Computed values

Zn2ScGe (P4/mmm), In-on-Ge substitution (InGe), 1 out of 8
functional: r²SCAN
cell parameter a: 3.972 Å
lattice parameter c: 4.199 Å
mean dopant–neighbour distance over the 12 closest atoms: 2.890 Å
ΔV_atom/V_atom: 1.500 %

Pt2Cu (Pnma)
functional: PET-OMAD-S (machine-learned potential)
V/N: 14 Å3/atom

Cd8SeTe7 (Fmm2), neutral antisite Se on the Te sublattice (SeTe) (site 1 of 3), supercell of 32 atoms
functional: HSE
calculated widest band gap in the vicinity of the Fermi level: 1.388 eV
calculated electronic gap between occupied and empty levels: 1.388 eV

Li4V4Os4Sn3Pb (P-43m)
functional: SOGGA
arithmetic mean of the Voigt and Reuss shear moduli: 55.43 GPa
modulus of elasticity (Hill average): 150.6 GPa
frequency of the highest optical mode at Γ in the computed cell: 436.0 cm-1
alloy formation enthalpy from the F-43m parent compounds LiVOsSn and LiVOsPb: 0.237 meV atom⁻¹
isotropic Poisson ratio (VRH): 0.359
polycrystalline longitudinal sound velocity: 4.771 km s⁻¹